Simulation summary

1. carbon-doped AlSb (F-43m) with a dopant concentration of 2.7×10²⁰ atoms/cm³ (1.56% of the antimony replaced), periodic array of neutral dopants, at the undoped r2SCAN+rVV10 lattice, no spin-orbit coupling: LAK on r2SCAN geometries (remark: not checked against measurements) L-valley energy relative to the conduction band minimum in the undoped host 0.216 eV, L-valley energy shift with respect to the CB edge due to doping 0.054 eV, energy of the Γ valley above the CBM (undoped) 0.706 eV, conduction valley shift (E_Γ − E_c)_doped − (E_Γ − E_c)_undoped 0.053 eV
2. yttrium-doped GaAs (F-43m) with a dopant concentration of 6.9×10²⁰ atoms/cm³ (3.12% of the gallium replaced), periodic array of neutral dopants, at the undoped r2SCAN lattice, no spin-orbit coupling: r²SCAN (remark: not checked against measurements) L-valley energy relative to the conduction band minimum in the undoped host 0.409 eV, L-valley energy shift with respect to the CB edge due to doping 0.006 eV
3. tellurium-doped GaSb (F-43m) with a dopant concentration of 2.7×10²⁰ atoms/cm³ (1.56% of the antimony replaced), periodic array of neutral dopants, at the undoped r2SCAN+rVV10 lattice, no spin-orbit coupling: TASK on r2SCAN geometries (remark: not checked against measurements) L-valley energy relative to the conduction band minimum in the undoped host 0.217 eV, L-valley energy shift with respect to the CB edge due to doping 0.025 eV, E_c(0.81 ΓX) − E_CBM in the undoped host 0.670 eV, change from undoped to doped in the band-edge-referenced energy of the conduction valley 0.81 of the way from the zone centre to X 0.019 eV
4. cadmium-doped AlSb (F-43m) with a dopant concentration of 2.7×10²⁰ atoms/cm³ (1.56% of the aluminum replaced), periodic array of neutral dopants, at the undoped r2SCAN+rVV10 lattice, no spin-orbit coupling: LAK on r2SCAN geometries (remark: not checked against measurements) L-valley energy relative to the conduction band minimum in the undoped host 0.216 eV, L-valley energy shift with respect to the CB edge due to doping -0.004 eV, energy of the Γ valley above the CBM (undoped) 0.706 eV, conduction valley shift (E_Γ − E_c)_doped − (E_Γ − E_c)_undoped 0.001 eV
5. beryllium-doped GaSb (F-43m) with a dopant concentration of 5.5×10²⁰ atoms/cm³ (3.12% of the gallium replaced), periodic array of neutral dopants, at the undoped r2SCAN+rVV10 lattice, no spin-orbit coupling: r²SCAN (remark: not checked against measurements) L-valley energy relative to the conduction band minimum in the undoped host 0.194 eV, L-valley energy shift with respect to the CB edge due to doping -0.037 eV, E_c(0.81 ΓX) − E_CBM in the undoped host 0.557 eV, change from undoped to doped in the band-edge-referenced energy of the conduction valley 0.81 of the way from the zone centre to X -0.049 eV
6. SiGe (F-43m) with Zn on 1.56% of the Si sites (3.7×10²⁰ cm⁻³), ordered alloy, periodic array of neutral dopants, at the undoped r2SCAN lattice, no spin-orbit coupling: TASK on r2SCAN geometries (remark: not checked against measurements) L-valley energy relative to the conduction band minimum in the undoped host 0.541 eV, L-valley energy shift with respect to the CB edge due to doping -0.009 eV
7. germanium-doped GaSb (F-43m) with a dopant concentration of 5.5×10²⁰ atoms/cm³ (3.12% of the antimony replaced), periodic array of neutral dopants, at the undoped r2SCAN+rVV10 lattice, no spin-orbit coupling: r²SCAN (remark: not checked against measurements) L-valley energy relative to the conduction band minimum in the undoped host 0.194 eV, L-valley energy shift with respect to the CB edge due to doping 0.012 eV, E_c(0.81 ΓX) − E_CBM in the undoped host 0.557 eV, change from undoped to doped in the band-edge-referenced energy of the conduction valley 0.81 of the way from the zone centre to X 0.019 eV
8. GaSb (F-43m) with Sn on 1.56% of the Ga sites (2.7×10²⁰ cm⁻³), periodic array of neutral dopants, at the undoped r2SCAN+rVV10 lattice, no spin-orbit coupling: r²SCAN (remark: not checked against measurements) L-valley energy relative to the conduction band minimum in the undoped host 0.194 eV, L-valley energy shift with respect to the CB edge due to doping -0.001 eV, E_c(0.81 ΓX) − E_CBM in the undoped host 0.558 eV, change from undoped to doped in the band-edge-referenced energy of the conduction valley 0.81 of the way from the zone centre to X -0.014 eV